crystal, symmetry, method, result, experimental value
Co₃TeI₇, No. 1, HSE06, max. abs. magnetic moment per Co atom (within atomic spheres) 2.60 Bohr magnetons; max. abs. magnetic moment per Te atom (within atomic spheres) 0.14 Bohr magnetons, -
MnCoZnF₆, No. 163, HSE06, max. abs. magnetic moment per Mn atom (within atomic spheres) 4.32 Bohr magnetons; max. abs. magnetic moment per Co atom (within atomic spheres) 2.65 Bohr magnetons, -
CaMnBr4, C2/m, HSE06, max. abs. magnetic moment per Mn atom (within atomic spheres) 4.58 Bohr magnetons, -
NiTe₂O₅, No. 62, HSE06, max. abs. magnetic moment per Ni atom (within atomic spheres) 1.72 Bohr magnetons, -
CuSb₆O₁₆S₂, No. 2, HSE06, max. abs. magnetic moment per Cu atom (within atomic spheres) 0.75 Bohr magnetons, -
manganese selenate (MnSeO₄), No. 62, HSE06, max. abs. magnetic moment per Mn atom (within atomic spheres) 4.21 Bohr magnetons, "ordered moment 4.95 μB (β, ZnSO4 type, for Mn, 5 K, neutron diffraction)"
UNa₂RbCl₆, No. 146, HSE06, max. abs. magnetic moment per U atom (within atomic spheres) 2.73 Bohr magnetons, -
Fe₄O₅, No. 63, HSE06, max. abs. magnetic moment per Fe atom (within atomic spheres) 4.00 Bohr magnetons, -
Re₂O₁₁P₂, No. 62, HSE06, max. abs. magnetic moment per Re atom (within atomic spheres) 0.26 Bohr magnetons, -
Ba₅As₂PO, No. 36, HSE06, max. abs. magnetic moment per P atom (within atomic spheres) 0.28 Bohr magnetons; max. abs. magnetic moment per As atom (within atomic spheres) 0.23 Bohr magnetons, -
FeLiF₅, No. 15, HSE06, max. abs. magnetic moment per Fe atom (within atomic spheres) 3.23 Bohr magnetons, -
lead molybdenum sulfide (PbMo₆S₈), No. 148, HSE06, max. abs. magnetic moment per Mo atom (within atomic spheres) 0.17 Bohr magnetons, -
ReCa₂Na₂O₆, No. 12, HSE06, max. abs. magnetic moment per Re atom (within atomic spheres) 0.46 Bohr magnetons, -
Li4Nb3V3Sb2O16, Cm, HSE06, max. abs. magnetic moment per V atom (within atomic spheres) 2.01 Bohr magnetons; max. abs. magnetic moment per Nb atom (within atomic spheres) 0.14 Bohr magnetons, -
CrCaF₅, No. 15, HSE06, max. abs. magnetic moment per Cr atom (within atomic spheres) 2.40 Bohr magnetons, -
W₂VTlO₈, No. 164, HSE06, max. abs. magnetic moment per V atom (within atomic spheres) 1.52 Bohr magnetons, -